DFT-r2SCAN predicts that a rhenium atom occupying a silicon lattice site in α-FeSi2 (1/16 substitution) has a DOS near E_F (about ±0.4 eV) of 0.401 states/eV per atom.
revTPSS gives a neutral silicon vacancy defect in YbRu2Si2 (I4/mmm) (25 atoms/cell) a DOS near E_F (about ±0.4 eV) of 0.600 states/eV per atom.
HSE03 gives a gold atom occupying a vanadium lattice site in MgV2O4 (I41/amd) (1/8 substitution) (remark: doubtful: the cell isn't fully relaxed) a DOS near E_F (about ±0.4 eV) of 0.022 states/eV per atom, a spin polarization ratio near the Fermi energy of 4.17 %, a total spin moment per cell of 2 μ_B and a largest local spin magnetic moment μ_spin of 1.659 μ_B.
r2SCAN+SOC predicts that a silver atom occupying a gold lattice site in Pt6AuGa (P4/mmm) (1/4 substitution) has a DOS near E_F (about ±0.4 eV) of 0.808 states/eV per atom.
r2SCAN+SOC gives a neutral platinum antisite on the silicon site (3-fold site) in YPtSi2 (P21/m) (32 atoms/cell) a DOS near E_F (about ±0.4 eV) of 0.319 states/eV per atom.
DFT-HSE06 predicts that a neutral Nb-on-Ta antisite (site 1 of 2) in Ta2NbWSi8 (P2/m) (24-atom cell) has a DOS near E_F (about ±0.4 eV) of 0.215 states/eV per atom.
TM predicts that Ge2SbTe2Se (Pm) has a DOS near E_F (about ±0.4 eV) of 0.237 states/eV per atom.
DFT (LDA) predicts that CaYS2 (P63/mmc) has a DOS near E_F (about ±0.4 eV) of 0.351 states/eV per atom.
DFT-PBEsol gives a lithium atom occupying a hafnium lattice site in rocksalt HfN (Fm-3m) (doped with 12.5% lithium) a DOS near E_F (about ±0.4 eV) of 0.210 states/eV per atom.
r2SCAN+SOC gives Hf9Zr13Ta2N24 (P3) (far pair) a DOS near E_F (about ±0.4 eV) of 0.264 states/eV per atom.
DFT-r2SCAN predicts that a hafnium atom occupying a ruthenium lattice site in B2 VRu (Pm-3m) (doped with 6.25% hafnium) has a DOS near E_F (about ±0.4 eV) of 1.378 states/eV per atom.
DFT-HSE06 gives ordered Pt3Ge1.5Si0.5 (C2/m) a DOS near E_F (about ±0.4 eV) of 0.290 states/eV per atom.